DFT results

RPBE-D3//r2SCAN+rVV10 predicts that (3-dimethylaminopropyl)dimethylindium adsorbed on fluorinated bixbyite In2O3(111), with 10.1 F per nm² (coverage 0.56 per nm², intact) (remark: not checked against measurements; partly dissociated, with a bond stretched by over 18%; one of several forms of this termination; a bond of the surface opens) has a binding energy to the surface (negative if bound) of -2.11 eV.
B3LYP-D4/C-PCM with 12 explicit outer waters predicts that Ru(C5H8NO2)(H2O)4²⁺ (aq) (octahedral, doublet, ligand bound by 1 amine N and 1 carboxyl O; ligand, in any protonation state: L-prolinate) has a mean ruthenium–carboxyl oxygen bond length of 1.989 Å, a mean ruthenium–amine nitrogen bond length of 2.071 Å, an average Ru–OH₂ bond length of 2.080 Å, a number of hydrogen bonds accepted from the solute by outer-shell water molecules of 8 and a total number of HBs accepted from the outer solvating waters of 3.
r2SCAN ΔSCF on r2SCAN+rVV10 geometries predicts that a Zr atom (bonded to 4 N) of gaseous tetrakis(dimethylamido)zirconium (Zr(NMe2)4) (isolated molecule) (remark: its lab check passed, but lacked some of these elements; its calibration, in a metal, may not carry over; less sure for a transition metal in a compound) has a Zr 3d5/2 core ionization energy (vacuum-level reference, calibrated using one measured peak) of 185.22 eV.
ωB97M-V without VV10//ωB97X-D3(BJ) gives gaseous GeH3Me (name: methylgermane) (remark: not checked against measurements) a static electronic polarizability (αxx + αyy + αzz)/3 of 7.01 Å3.
detailed balance with unit sticking on r2SCAN+rVV10//rev-vdW-DF2 predicts that SiClI3 adsorbed on Si-terminated PtSi(011) (axes b < a < c) (remark: the same calculation in rev-vdW-DF2 missed its lab check on binding energies; a pose with a barely broken bond is lower; some starts fell apart, so it may be short-lived) has a lg(k_des/s⁻¹) at T = 200 °C of 9.9, a lg(k_des/s⁻¹) at T = 300 °C of 11.1 and a lg(k_des/s⁻¹) at T = 400 °C of 11.9.
r²SCAN predicts that a Ge substitutional on P in cubic GaP has a no. of unpaired e⁻ (charge 0) of 1, a no. of unpaired e⁻ (charge -1) of 0.0 and a Ge local moment for q = 0 (PAW sphere) of 0.13 μB.
one-shot HSE06 on r2SCAN+rVV10 orbitals and geometries predicts that a substrate-free HfO2 film 5 cation layers thick, cut parallel to the (111) plane of the monoclinic P21/c crystal (with 4 HF taken up on each face per 49 Å² cell) (remark: not checked against measurements; sensitive to the arrangement of H; the k-mesh can miss a band edge) has a bulk-referenced electron affinity (average of the two surfaces) of 2.82 eV.
ωB97M-V/C-PCM//B3LYP-D4 gives the reaction in water in which HO2⁻ oxidizes the Ge–Si bond of Ge(OSiH3)3-SiH3 (a molecular model of SiGe underneath its native oxide) (3 further explicit waters, etchant at 1 mol/L, an alternative to the lowest path found, multistep oxidation) (remark: this method missed its lab check; rough, as a constrained structure stands in for a saddle; the vibrations don't confirm a saddle; ωB97M-V's barriers for Ge and SiGe are far above those from measured etch rates) a Δ‡G at 25 °C (greatest increase from the reactants or any preceding local minimum) of 78.4 kJ/mol.